DFT results

RPBE on rescaled r2SCAN geometries run on nickel disilicide (No. 225), suspended (111)-oriented film, 0.62 nm in thickness,, 6 atomic planes, both surfaces ending in Si 0.78 Å above the adjacent Ni plane as cut, ordered Cl overlayer adsorbed on the upper surface at a coverage of 8 atoms nm⁻² (remark: not checked against measurements) finished: [E(slab + n Cl) − E(slab) − (n/2) E(Cl₂)]/n without ZPE = -1.67 eV
binary-encounter-Bethe (BEB) theory on Hartree-Fock orbitals with an ωB97M-V threshold run on gaseous MoF6, name: molybdenum hexafluoride (remark: not checked against measurements; Hartree-Fock's electronic state may differ from DFT's) finished: total ionisation cross section σ_ion for 500 eV electrons = 5.68 Å², total ionisation cross section σ_ion for 1000 eV electrons = 3.68 Å²
PBEsol ΔSCF on HSE06 geometries run on SiO₂ on 4H-SiC(0001) and (000-1) (model 2), C atom (bonded to 4 Si at 1.74 to 1.84 Å; 2.2 Å from the defect's centre; 1.8 Å into the 4H-SiC from the interface at the Si face (0001) of 4H-SiC) at a C dangling bond (backed by three Si, a C adatom over a second-layer C) (charge 0; spin moment 1 μB; 0.4 Å into the amorphous SiO2 from the interface at the Si face (0001) of 4H-SiC) in a stack (remark: atoms' shifts narrowly missed their lab check; one small model of the interface; the mean of any spin-split line) finished: C 1s core-level shift relative to the mean binding energy inside defect-free 4H-SiC = -0.96 eV
RPBE//r2SCAN+rVV10 run on clean bixbyite In₂O₃(111), reaction InCl3(N2H4)* + N2H4(g) → InCl3(N2H4)2* at a top In atom (originally bonded to 5 O), surface area of 1.78 nm² per cell (remark: not checked against measurements; a state may be metastable) finished: reaction energy of ligand uptake = -0.73 eV
r2SCAN-D4//ωB97X-D3(BJ) run on gas-phase ion-pair dissociation e⁻ + NbFCl → NbF⁺ + Cl⁻ + e⁻ (remark: not checked against measurements) finished: thermodynamic threshold energy at 0 K = 8.93 eV
r2SCAN+rVV10 run on zinc-blende ZnS(110), with one H2S for each top Zn, a third of them split into SH and H, etch step *Zn + *SH + HBr(g) → *Zn-Br + H2S(g) (HBr turning SH into H2S), 1.22 nm² cell (remark: the reference surface relaxed to a lower form) finished: change in zero-point energy on adsorption, before reaction = 0.02 eV, reaction ZPE change, ΔZPE_rxn (separated products minus separated reactants) = 0.01 eV
ωB97M-V//ωB97X-D3(BJ) run on gas-phase dissociative electron attachment e⁻ + SnMeBr2 → SnBr2 + CH3⁻ (remark: not checked against measurements) finished: thermodynamic threshold energy at 0 K = 0.98 eV
scalar-relativistic Hartree-Fock run on two-atom system of uncharged Xe and Tl in free space, lowest electronic state found, relative to the separated-atom limit (remark: not checked against measurements) finished: interatomic potential at 0.4 Å = 9242.8 eV, interatomic potential at 0.45 Å = 6501.2 eV, interatomic potential at 0.5 Å = 4735.3 eV, interatomic potential at 0.6 Å = 2674.5 eV, interatomic potential at 0.7 Å = 1565.3 eV, interatomic potential at 0.8 Å = 962.8 eV
PBEsol (partly with r2SCAN force constants) + T-matrix and Boltzmann transport run on wurtzite zinc(II) oxide, P substitutional on Zn (P(Zn)), q = +3, n_def = 1 × 10²⁰ cm⁻³, no scattering by free carriers (remark: the same calculation in r2SCAN missed its lab check on dopants that give free carriers; the longest shear waves are probably too slow) finished: mean rate of pure mass-difference scattering of phonons by defects at 0.5 THz = 0.0034 ns⁻¹, mean rate of pure mass-difference scattering of phonons by defects at 1 THz = 0.050 ns⁻¹
DFT-r2SCAN run on Pt (Fm-3m), in tension along [110], other stresses relaxed (remark: this method missed its lab check; a lower, probably false magnetic state was set aside; sensitive to the electronic smearing) finished: tensile σ_ideal (first true-stress peak) = 1.71 GPa, ratio of theoretical strength to Young's modulus (σth/E) = 0.012
ωB97X-D3(BJ) run on gaseous Ti(SiCl3)Cl3⁺, doublet, rearranged, cation of: trichloro(trichlorosilyl)titanium finished: distance between the titanium and silicon atoms = 3.254 Å, shortest Ti–Cl distance = 2.153 Å
PBE0-D3(BJ)//ωB97X-D3(BJ) run on the gas-phase dissociation PtCl2(CO) → PtCl(CO) + Cl (remark: not checked against measurements) finished: bond cleavage energy at 0 K = 2.55 eV